Computed values

According to transition-state theory on r2SCAN+rVV10, the reaction Ge-H* + Ru(tmm)(CO)3 → Ge-Ru(CO)3(tmm·H)* (Ru(tmm)(CO)3 = tricarbonyl(trimethylenemethane)ruthenium) on hydrogen-passivated Si0.5Ge0.5(100)-(2×1) surface with a single H on every dimer atom (1.22 nm² surface unit cell, gas-phase pressure of 10 Pa) (remark: this method missed its lab check on sticking probabilities; from a constrained structure, not a true saddle; one random arrangement of the alloy; with estimated vibrations) has an Arrhenius activation energy referenced to the adsorbed state at 250 °C of 1.41 eV, a log10(A / s⁻¹) for the reaction from the adsorbed state at 250 °C of 12.2, a log10 k_fwd (k_fwd in s⁻¹, adsorbed reactant) at 250 °C of -1.4, a lg(k_rev/s⁻¹), T = 250 °C of -6.0 and a log10 of the reaction probability per surface collision at 250 °C of -15.2.

At the ωB97M-V//ωB97X-D3(BJ) level, electron-impact cracking of C(OH)2 gas to C(OH)⁺ + OH + 2e⁻ (remark: not checked against measurements) shows a 0 K thermochemical limit for the reaction of 12.62 eV.

At the r2SCAN on PBEsol geometries level, randomly placed Si vacancies in ZrSi2 in Cmcm (5.9 per 100 lattice sites, or 9% of the Si sites) shows a DOS at E_F of 0.28 states/(eV atom).

According to LAK on r2SCAN geometries, a Zn atom (bonded to 4 O at 1.96 to 2.06 Å) in In-Ga-Zn oxide (amorphous, 5:1:6 metal atomic ratio) (quenched structure 3, no defects) (remark: such values missed their lab check; a learned potential made the glass) has a ⁶⁷Zn NMR quadrupolar coupling parameter C_Q of 13.9 MHz.

At the a mean-field microkinetic model on optB88-vdW//rev-vdW-DF2 (worse than guessing on published processes) level, thermal Rh ALD on Rh(111) (Rh(hfac)(CO)2/purge/H2/purge) (doses: 10 Pa for 2 s then 100 Pa for 10 s, with 5 s purges, hfac: hexafluoroacetylacetonate) (remark: this model missed its lab check; the model has no sink for the precursor's carbon, so any that stays limits growth; self-limited growth) shows a net number of Rh atoms deposited per unit area per cycle at 200 °C of 3.1 atoms/nm², a net number of Rh atoms deposited per unit area per cycle at 300 °C of 3.3 atoms/nm² and a net number of Rh atoms deposited per unit area per cycle at 400 °C of 2.9 atoms/nm².

According to scalar-relativistic r2SCAN, a pair of neutral Nb and Lu atoms in vacuum (most stable electronic state found) has an E_HOMO at R = 1.4 Å of -3.41 eV, an E_HOMO at R = 1.5 Å of -3.36 eV, an E_HOMO at R = 1.6 Å of -3.26 eV, an E_HOMO at R = 1.8 Å of -3.00 eV, an E_HOMO at R = 2 Å of -3.67 eV and an E_HOMO at R = 2.2 Å of -3.41 eV.

At the DD-r2SCAN level, Si on the Sn site in cassiterite (SnO2) (most stable configuration of each charge state) (remark: the supercell may bias an open shell's anisotropy; not checked against measurements) shows a strain derivative of the defect formation energy, dE_f/dε, for biaxial tension in the (001) plane, q = +1, E_F at the VBM of 132 meV/% and a strain derivative of the defect formation energy under uniaxial tension along [100], charge state +1, Fermi level at the VBM of 26 meV/%.

According to LAK on r2SCAN geometries, a Zn atom (bonded to 4 O; to 5 O without the defect; 1.85 Å from the defect) at an O vacancy (charge 0; the missing O was bonded to 2 In, 1 Ga and 1 Zn; nearest metals Zn at 1.8 Å, Ga at 1.9 Å, In at 2.6 Å, In at 2.6 Å and Ga at 3.3 Å) in amorphous InGaZnO4 of low density (4.75 g/cm³) (remark: such values missed their lab check; a learned potential made the glass) has a ⁶⁷Zn NMR quadrupolar coupling parameter C_Q of 16.4 MHz.

According to PBEsol (partly with r2SCAN force constants) + T-matrix and Boltzmann transport, interstitial Al in 3C-SiC in F-43m (charge +3, no free-carrier scattering) (remark: the same calculation in r2SCAN missed its lab check on dopants that give free carriers; the defect's scattering is probably a little low; may not be converged in the phonon mesh) has a defect concentration for a 10% reduction in lattice thermal conductivity at room temperature of 6.8e+18 cm⁻³ and a defect concentration for a 50% reduction in lattice thermal conductivity at room temperature of 1.4e+20 cm⁻³.

According to r2SCAN+rVV10, one H2 molecule in p-OSG (SiCOH) with 2 CH3 per 3 Si (cell composition Si27C18O45H54) (at one supercell's bottleneck, with a closest H–H contact of 2.83 Å and its centre 2.78 Å from the nearest atom of the empty host) (remark: the glass is a bond-switching model; a lower path may be missing) has a jump distance of 2.9 Å, a greatest start-to-end displacement of an atom of the glass matrix in the activated hop of 0.1 Å, an E_m of that single hop from its higher-energy site (coarser settings) of 0.01 eV and a single-hop migration barrier from the deeper site (coarser settings) of 0.03 eV.

At the transition-state theory on optB88-vdW//r2SCAN+rVV10 level, WF6 adsorbed on clean Ru(0001) (slab cell with a surface area of 1.01 nm²) (remark: not checked against measurements) shows an Arrhenius parameter E_a of molecular desorption at 250 °C of 0.65 eV, a base-10 logarithm of the rate constant for desorption of the intact molecule in s⁻¹ at 150 °C of 9.2, a base-10 logarithm of the rate constant for desorption of the intact molecule in s⁻¹ at 250 °C of 10.7, a base-10 logarithm of the rate constant for desorption of the intact molecule in s⁻¹ at 350 °C of 11.7 and a base-10 logarithm of the rate constant for desorption of the intact molecule in s⁻¹ at 450 °C of 12.4.

According to r2SCAN on HSE06 geometries, the Al vacancy next to Cl on the O site in corundum (Al2O3) (charge +1, spin 1/2, about C1 symmetry, nucleus: Al with 6 O at 1.81 to 2.01 Å, 1.92 Å from the atom with the most spin) (remark: the ground state is unsure; the isotropic part lacks core polarization) has an isotropic ²⁷Al HFCC of -15.5 MHz and an axial part b of the aluminum-27 hyperfine interaction (A∥ = A_iso + 2b) of 0.70 MHz.